First-principles data

When the (100) face of CsCaMnCl6 (C2) (6.9 Å slab) is calculated with DFT (LDA), the CBM depth below vacuum is 5.9 eV.

We ran DFT-HSE06 on the (100) face of Ag2GaBS4 (I-4) (13.7 Å slab) and found that its CBM depth below vacuum is 4.1 eV.

We ran DFT-r2SCAN on the (11-20) face of Cd4SnS4Se (R3m) (5.8 Å slab) (remark: doubtful: the cell's symmetry or starting geometry may have kept it from a lower structure) and found that its CBM depth below vacuum is 4.7 eV.

When the (11-20) face of MgPbSe2 (R3m) (6.0 Å slab) is calculated with sX-LDA, the CBM depth below vacuum is 3.5 eV.

We ran DFT-HSE06 on the (101) face of BaMg2Bi2 (I4/mmm) (17.6 Å slab) and found that its CBM depth below vacuum is 3.6 eV.

When the (11-20) surface of NaLi4NBr2 (R-3m) (5.7 Å film) is calculated with DFT-HSE06, the CBM depth below vacuum is 1.6 eV.

When the (11-20) surface of LuBiO3 (R3c) (8.8 Å film) is calculated with DFT-r2SCAN, the CBM depth below vacuum is 3.2 eV.

We ran DFT-PBEsol on the (010) face of Pb3SSe2 (P21/m) (6.4 Å slab) and found that its CBM depth below vacuum is 4.0 eV.

We ran DFT-PBEsol on the (010) face of Ga4AlP4Sb (Cm) (3.9 Å slab) and found that its CBM depth below vacuum is 3.8 eV.

We ran MS1 on the (110) face of TlCu3S2 (C2/m) (10.9 Å slab) and found that its CBM depth below vacuum is 3.7 eV.

We ran DFT-r2SCAN on the (101) surface of rutile SnO2 (P42/mnm) (5.3 Å film) and found that its CBM depth below vacuum is 6.1 eV. Measurements on SnO2 (P42/mnm) find an electron affinity of 4.8 eV.

When the (11-20) face of KLiHgF6 (P312) (5.4 Å slab) is calculated with r2SCAN+SOC, the CBM depth below vacuum is 7.3 eV.

When the (110) face of SiN2 (Pa-3) (7.9 Å slab) is calculated with WC, the CBM depth below vacuum is 4.8 eV.

We ran HISS on the (100) surface of Hg2ZnO3 (Cmc21) (15.8 Å film) and found that its CBM depth below vacuum is 4.9 eV.

We ran HISS on the (100) face of CuBiS2 (Fdd2) (9.5 Å slab) and found that its CBM depth below vacuum is 3.5 eV.

We ran mTASK on the (010) face of Cs2PdS2 (Immm) (11.0 Å slab) and found that its CBM depth below vacuum is 2.1 eV.